DFT results

| Crystal | Space group | Case | Method | Remark | Result |
|---|---|---|---|---|---|
| Cd4S3Te | R3m | (11-20) surface, 4.2 Å film | r2SCAN | - | surface energy 0.3 J/m² |
| tetragonal Ti4O5 | I4/m, No. 87 | Cd substituting for Ti, 6.25% Cd | OFR2 | - | density of states within about 0.4 eV of the Fermi level 0.405 states/eV per atom |
| monoclinic Ge2STe | P21/m, No. 11 | - | HSE06 | - | theoretical smallest direct gap 1.150 eV |
| tetragonal In2AlAs2Sb (100) surface | I-4m2, No. 119 | 10.8 Å film | HISS+SOC | - | theoretical band gap 1.2 eV |
| monoclinic Hf5Nb3In4 | Cm, No. 8 | - | PBEsol | doubtful: it relaxed to a cell whose proportions differ from the given one's by over 8% | longitudinal speed of sound in a polycrystal 4.058 km/s; transverse speed of sound in a polycrystal 1.966 km/s; elastic Debye temperature 242.0 K |
| hexagonal MnWN2 | P63/mmc, No. 194 | Sb substituting for W, 1 in 8 | PBEsol | doubtful | net spin moment of the cell 18.43 μB |
| La2NSeF | C2/m | - | PBEsol | - | shear modulus (Hill average) 30.32 GPa; Young's modulus (Hill average) 78.42 GPa; Poisson's ratio (Hill average) 0.293; longitudinal speed of sound in a polycrystal 4.142 km/s; transverse speed of sound in a polycrystal 2.241 km/s |
| trigonal Ru4Co7Ni | P3m1, No. 156 | - | N12 | - | density of states within about 0.4 eV of the Fermi level 1.280 states/eV per atom; spin polarisation near the Fermi level -21.95 %; largest spin moment on one atom 1.641 μB |
| orthorhombic AgCNS | Pnnm, No. 58 | Co substituting for Ag, 1 in 8 | r2SCAN | - | net spin moment of the cell 2 μB; largest spin moment on one atom 1.742 μB |
| tetragonal In4AlSb5 (100) surface | I-4m2, No. 119 | 4.6 Å film | r2SCAN | - | surface energy 0.4 J/m² |
| tetragonal AgAl3 (100) surface | P4/nmm, No. 129 | 5.7 Å film | r²SCAN+D4 | - | work function 4.1 eV |
| Fr2PoCl4Br2 | I4/mmm | (101) surface, 12.4 Å film | HSE06 | - | surface energy 0.0 J/m² |
| tetragonal BeAg2SiTe4 | I-4, No. 82 | - | HSE06 | - | median energy of the optical transitions 4.997 eV |
| tetragonal SrAgO2 | P4/mmm, No. 123 | neutral Sr vacancy, 32-atom cell, from the pure elements | PBEsol | - | formation energy 6.9 eV |
| rhombohedral NbV2C2 | R-3m, No. 166 | neutral vanadium vacancy, 35-atom cell | PBEsol | - | density of states within about 0.4 eV of the Fermi level 0.535 states/eV per atom |
| monoclinic Sc3AsTe2 (010) surface | C2/c, No. 15 | 6.0 Å film | r2SCAN | - | work function 3.5 eV |
| CsSrBi | P4/nmm | (100) surface, 11.4 Å film | HSE06 | - | ionization energy 3.1 eV |
| orthorhombic CaNi2O5 | Pmmn, No. 59 | Cu substituting for Ni, 1 in 8 | HSE06 | - | substitution energy 2.0 eV |
| trigonal La2GeI2 | P-3m1, No. 164 | atomically thin sheet, 3 layers | r²SCAN+D3(BJ) | - | mean distance to the nearest neighbour 3.172 Å; height between the outermost atoms 29.20 Å; mean spacing of the layers 10.86 Å |
| ScRuNiZn | F-43m | La substituting for Sc, 1 in 8 | r2SCAN | - | substitution energy 1.6 eV |
| KLiCu2Br4 | I222 | (001) surface, 4.2 Å film | r2SCAN | - | theoretical band gap 3.1 eV |
| Sc6InAlN8 | Cm | neutral Sc vacancy (site 5 of 6), 32-atom cell, from the pure elements | rev-vdW-DF2 | doubtful: it includes the strain energy of another functional's geometry | formation energy 9.4 eV |
| YRh6Si4 | P-6m2 | neutral Rh vacancy (4-fold site), 33-atom cell, from the pure elements | r2SCAN | - | formation energy 2.1 eV |
| tetragonal Ti2NbSi2 | P4/mbm, No. 127 | neutral Nb-on-Ti antisite, 30-atom cell, from the pure elements | HSE06 | doubtful: it includes the strain energy of another functional's geometry | formation energy 0.0 eV |
| orthorhombic VNbO4 (100) surface | Cmm2, No. 35 | 9.9 Å film | r2SCAN | doubtful: the cell isn't fully relaxed | surface energy 1.1 J/m² |
| sulvanite-type Cu3TaTe4 | - | Bi substituting for Te, 1 in 16 | r2SCAN | - | lattice constant a 5.963 Å; mean distance from the doped site to its 4 nearest neighbours 2.704 Å; change in volume per atom 0.096 % |
| delafossite CuAlO2 | R-3m, No. 166 | Ti substituting for Cu, 1 in 13 | HSE06 | doubtful | largest spin moment on one atom 1.299 μB |
| monoclinic Cs2Rb4Au6Sb3As | Pm, No. 6 | - | HSE06 | - | median energy of the optical transitions 3.497 eV |
| orthorhombic Ga2BN3 (100) surface | Imm2, No. 44 | 5.9 Å film | vdW-DF2 | - | ionization energy 5.7 eV |
| SrRhGa6 | P4/mmm | neutral Ga vacancy (5-fold site), 32-atom cell, from the pure elements | PET-MAD-S 1.6 (machine-learned potential) | - | formation energy 1.1 eV |
| cubic Ti4Cu2O | Fd-3m, No. 227 | Zn substituting for Cu, 1 in 8 | LDA | - | density of states within about 0.4 eV of the Fermi level 0.940 states/eV per atom; net spin moment of the cell 0.000 μB; largest spin moment on one atom 0.000 μB |
| orthorhombic LuScO3 (001) surface | Pnma, No. 62 | 10.6 Å film | HSE06 | - | theoretical band gap 4.8 eV |